Simulation summary

Pr2BiO2 [I4/mmm]
functional: BEEF-vdW
remark: doubtful: it includes the strain energy of another functional's geometry
ΔE$_f$: -2.6 eV atom⁻¹

BaNi$_3$Zn$_2$ [#191], Ni$_{Zn}^{0}$, 36-atom cell
functional: DFT-r2SCAN
density of states N(E) averaged over approximately E$_F$ ± 0.4 eV: 0.561 states/eV per atom

SrRuPb$_2$O$_6$ [#14]
functional: DFT-r2SCAN
computed E$_{gap}$: 0.0 eV

Ru2PdNi3GeSi2 [Amm2]
functional: DFT-r2SCAN
mass density: 9.148 g/cc
average nearest-neighbor distance: 2.328 Å
a-axis lattice constant: 3.714 Å
cell parameter along the b axis: 10.37 Å
unit-cell parameter c: 5.782 Å
avg. distance from Pd to its 11 NNs: 2.686 Å

CsLaTe$_2$ [#166], (11$\bar{2}$0) surface, 9.4 Å film
functional: DFT-HSE06
EA: 2.3 eV

tetragonal Nb2WCrC2 (niobium tungsten chromium carbide) [#99], neutral C interstitial, periodic cell with 24 atoms
functional: DFT-PBEsol
density of states N(E) averaged over approximately E$_F$ ± 0.4 eV: 0.511 states/eV per atom

Ni$_2$Cu$_4$Al [#160], (11$\bar{2}$0) surface, 5.1 Å film
functional: DFT-PBEsol
γ$_{surf}$: 1.9 J/m²

Cd$_3$Zn$_2$TeSe$_4$ [#8]
functional: DFT-HSE06
computed E$_{gap}$: 1.4 eV